{"formula": "MgF₂(110) slab", "case": "reaction Mg(PMe3)* + 2 F* → Mg vacancy + MgF2(PMe3)(g) at a top Mg atom (originally bonded to 5 F), surface unit cell of 1.58 nm²", "xc": "ωB97M-V//r2SCAN+rVV10", "remark": "not checked against measurements", "desorption energy of the etch product [eV]": 6.30}
{"formula": "β-Si3N4(0001) with 6.0 NH2 and 6.0 NH per nm²", "case": "etch step (*N)2(*NH)HfF + HF(g) → (*N)2HfF2···*NH2 (HF adding across the Hf-N back bond (to *NH); Hf in place of the reacting Si atom; the site also has a dative bond to *NH), 1.50 nm² cell", "xc": "r2SCAN+rVV10", "Hf-F distance at the transition state (a bond that the reaction forms) [Å]": 2.78, "N-H distance at the transition state (a bond that the reaction forms) [Å]": 1.99, "F-H distance at the transition state (a bond that the reaction breaks) [Å]": 0.94}
{"formula": "freestanding Hf₀.₅Zr₀.₅O₂ membrane with (001) faces and 6 cation layers, derived from the polar oIII polymorph (Pca2_1)", "case": "polar c axis, alternating Hf/Zr planes, (1×2) surface cell, 1 O²⁻ added to the positive face and as many removed from the negative face per 53 Å²", "xc": "r2SCAN+rVV10", "remark": "not checked against measurements; it may have no barrier to the lower form; only metastable", "mean bond length of O bound to 2 cations (at the polarization's negative face) [Å]": 1.97, "mean Bader charge of O bound to 2 cations (at the polarization's negative face) [e]": -1.23, "mean bond length of O bound to 3 cations (at the polarization's negative face) [Å]": 2.15, "mean Bader charge of O bound to 3 cations (at the polarization's negative face) [e]": -1.35, "mean bond length of O bound to 4 cations (at the polarization's negative face) [Å]": 2.28, "mean Bader charge of O bound to 4 cations (at the polarization's negative face) [e]": -1.35}
{"formula": "N at the Rh/TaN coincidence phase boundary, (111) plane of Rh against the Ta-terminated (0001) plane of WC-type TaN", "case": "solute coverage 1 atom per 1.00 nm², 16:13 coincidence cell, 13.9° rotation, TaN strained 1.5% and 1.5%", "xc": "DFT (r2SCAN)", "remark": "not checked against measurements; an idealized interface, with no sites tried inside the TaN; the host has moments that may be an artifact; the conductor would break within itself first", "free-surface segregation energy from an interstitial site in bulk Rh (negative if bound) (solute on the Rh fracture surface) [eV]": -2.24}
{"formula": "bare Ru(0001) vs. methylated a-SiO₂ as a SiOCH model (2.8 nm⁻² Si-CH₃, 1.4 nm⁻² OH)", "case": "initial uptake of bis(ethylcyclopentadienyl)ruthenium after the inhibitor methoxytrimethylsilane (100 Pa; a full layer wherever it stays), partial pressure of the precursor: 10 Pa", "xc": "transition-state theory on r2SCAN+rVV10 (no better than guessing on published processes)", "remark": "this method missed its lab check on sticking probabilities; first steps on ideal surfaces, not a film's selectivity; one patch of a glass that a learned potential made; the limits are for a further step that takes 1 s or no time; the slab may have a lower form; this approach missed its lab check on selectivity; uptake on Ru(0001) is rough; uptake on SiOCH may be too high", "lower limit of log10 of the uptake rate on Ru(0001) over that on SiOCH (150 °C)": 8.4, "upper limit of log10 of the uptake rate on Ru(0001) over that on SiOCH (150 °C)": 12.4}
{"formula": "the reaction CH3C(C)C(CH)(CH3)O* + O* → CH3C(C)C(C)(CH3)O* + OH* on Ru(0001)", "xc": "rev-vdW-DF2", "remark": "this method missed its lab check", "activation barrier from the separately adsorbed reactants [eV]": 1.46}
{"formula": "ZnO (zinc oxide)", "case": "oxygen vacancy defect, M_tot = 0 μ_B at q = +2, M_tot = 1 μ_B at q = +1", "xc": "hybrid DFT (HSE06)", "remark": "one charge is never the lowest (negative U); from an extrapolated curve; such values missed their lab check", "relaxation energy (charge +1, from the geometry of charge +2) [eV]": 1.05, "Huang Rhys factor (charge +1, from the geometry of charge +2)": 58}
{"formula": "NH₂ adsorbed on the Mo(110)(2×1)-O surface with O in threefold hollows at 1/2 ML", "case": "molecularly adsorbed at 0.89 per nm²", "xc": "RPBE", "remark": "not checked against measurements", "adsorption energy (negative if bound) [eV]": -2.85}
{"formula": "CH₂NH* → CH₂N* + H* on Ni/Si-terminated NiSi(111)", "xc": "optB88-vdW//rev-vdW-DF2", "remark": "not checked against measurements", "reaction energy (each species adsorbed separately) [eV]": -0.10}
{"formula": "diffusion of the Cu self-interstitial along the (112)[1-10] symmetric tilt grain boundary in θ-CuAl2", "xc": "RPBE", "remark": "not checked against measurements; may depend on the cell's width", "migration barrier (along [1-10]) [eV]": 1.10, "migration barrier (along [11-1]) [eV]": 1.10, "migration barrier in the easiest direction minus the bulk's [eV]": 0.50, "migration barrier in the easiest direction minus the bulk's, plus the segregation energy [eV]": -0.57}
{"formula": "CH₂CHCH₂(ads) on NiAl(110), mixed Al–Ni termination", "case": "0.94 nm² surface supercell", "xc": "rev-vdW-DF2", "work function (4.3 per nm²) [eV]": 3.65, "mean Bader charge per adsorbate (4.3 per nm²) [e]": -0.64, "work function (5.3 per nm²) [eV]": 3.97, "mean Bader charge per adsorbate (5.3 per nm²) [e]": -0.60, "work function (8.5 per nm²) [eV]": 4.25, "mean Bader charge per adsorbate (8.5 per nm²) [e]": -0.64}
{"formula": "gaseous Rh(NH2)2", "case": "name: diamidorhodium", "xc": "ωB97X-D3(BJ)", "zero-point energy [eV]": 1.407, "lowest harmonic wavenumber [cm-1]": 122, "highest harmonic wavenumber [cm-1]": 3615}
{"formula": "a free-standing (110) film of 3 cation layers cut from polar orthorhombic (Pca21) HfO2", "case": "polar axis c, bare", "xc": "HSE06 on r2SCAN+rVV10 geometries", "remark": "this method missed its lab check; it may have no barrier to the lower form; only metastable; the k-mesh can miss a band edge", "ionisation energy (from the bulk band edge, mean of both faces) [eV]": 6.62}
{"formula": "clean Si(001)-2×1 with one Ga atom at the nearest top-layer site of the same type, not bonded to the site", "case": "reaction Si2H6(g) → Si2H5* + H* (dissociative adsorption) at the two atoms of one dimer (bare Si and bare Si), surface cell area 2.36 nm²", "xc": "transition-state theory on RPBE//r2SCAN+rVV10", "remark": "r2SCAN+rVV10 missed its lab check on barriers", "log10 of the rate of crossing the barrier in s⁻¹ (from the gas at 1 Torr, per free site, 400 °C)": -1.9, "log10 of the rate of crossing the barrier in s⁻¹ (from the gas at 1 Torr, per free site, 600 °C)": -1.2, "log10 of the rate of crossing the barrier in s⁻¹ (from the gas at 1 Torr, per free site, 800 °C)": -0.7, "log10 of the rate of crossing the barrier in s⁻¹ (from the gas at 1 Torr, per free site, 1000 °C)": -0.3}
{"formula": "Ir(111) with a quarter monolayer of O adsorbed at fcc hollows in a (2×2) pattern", "case": "Cl atom (in AlCl2; bonded to Al, and to Ir of the surface) of reacted AlMeCl2 (split into AlCl2 (on Ir and O) and CH3 (on O)), surface coverage 0.98 nm⁻²", "xc": "r2SCAN ΔSCF on r2SCAN+rVV10 geometries", "remark": "not checked against measurements; other products may be lower", "core-level Cl 2p3/2 binding-energy shift (relative to Cl bonded to Al in gaseous AlMeCl2, after adding the adsorbate-free surface's work function) [eV]": -1.76, "initial-state part of the Cl 2p3/2 shift (relative to Cl bonded to Al in gaseous AlMeCl2, after adding the adsorbate-free surface's work function) [eV]": 1.19, "final-state (screening) part of the Cl 2p3/2 shift (relative to Cl bonded to Al in gaseous AlMeCl2, after adding the adsorbate-free surface's work function) [eV]": -2.95}
{"formula": "paired Al_Hf and V_O at the 180° DW on (010) in o-HfO₂ (Pca2_1)", "case": "with the tetragonal pattern reversed and the polar layers in register, which is locally Pbca, charge +1, defect at (0, 0, 0) and (0.25, -0.25, 0.25) of the non-polar parent's cell, 3-fold O site, one defect per 53 Å² of wall, wall moving with oxygen staying in its cation tetrahedron", "xc": "r2SCAN+rVV10", "remark": "not checked against measurements; the top may be too high, as the path runs back on itself; uncorrected for its images' field, which can attract the wall", "barrier for the wall to step through the defect (easier direction) [eV]": 1.196, "barrier for the wall to step through the defect (harder direction) [eV]": 1.393, "highest overall climb for the wall to pass the defect (easier direction) [eV]": 2.124, "highest overall climb for the wall to pass the defect (harder direction) [eV]": 2.454}